Calculated properties

| Formula | Symmetry | System | Functional | Remark | Result |
|---|---|---|---|---|---|
| CoSi2 (cobalt silicide) | Fm-3m, cubic | F at a vacancy trap on the Co sublattice, F coordination: 2 Si, incl. E_f(V_Co) vs. elemental Co, F source: F2 gas | PBEsol on rescaled r²SCAN geometries | not checked against measurements | energy of solution ΔE_sol (ZPE not included) 0.55 eV; solution energy including r2SCAN zero-point energy 0.57 eV |
| *MoOI4 → *MoI4 + *O on Mo5Si3(110) (Si-terminated) | - | - | harmonic transition-state theory on optB88-vdW//rev-vdW-DF2 | the same calculation in rev-vdW-DF2 missed its lab check on barriers; the barrier may be far too high, as the path may not begin at the reactant's lowest pose | log10 k_fwd (s⁻¹) at 200 °C 4.9; log10 k_fwd (s⁻¹) at 300 °C 6.3; log10 k_fwd (s⁻¹) at 400 °C 7.2; common logarithm of the rate constant of the back reaction in s⁻¹ per site, at 300 °C and unit coverages 2.4; base-10 logarithm of the reactive sticking coefficient at 300 °C 0.0 |